{"formula": "rhombohedral Ca2Pd3O8", "sg": "R-3m", "xc": "DFT (r2SCAN)", "highest LO frequency of the IR-active modes [cm-1]": 665}
{"formula": "hexagonal Sr3C3Te", "sg": "P-6m2", "xc": "DFT (r2SCAN)", "remark": "signs depend on the cell's orientation", "electro-optic tensor element r22 [pm/V]": 2.54}